We ran r2SCAN+U on NiTi2O5 (space group No. 63) and found that its a-axis electron effective mass is 1.3 m_0, its conduction-band effective mass along c is 3.9 m_0 and its electron effective mass along the b axis is 36 m_0.
When Sc2AgGa2 (space group P4/mbm) is calculated with r²SCAN, the hyperbolic bandwidth is 0.00 eV and the mean ε2 over 800–2500 nm (interband only, no Drude term) is 32.
When Na2In2Te3Se (space group No. 5) is calculated with r2SCAN+rVV10, the electron band mass is 0.24 m_0.
We ran r²SCAN on BaY2AgAu2In3 (space group No. 38) and found that its Ag–In nearest-neighbor distance is 2.77 Å, its Au–In nearest-neighbor distance is 2.83 Å, its Y–Au nearest-neighbor distance is 3.05 Å and its Ba–Au nearest-neighbor distance is 3.29 Å.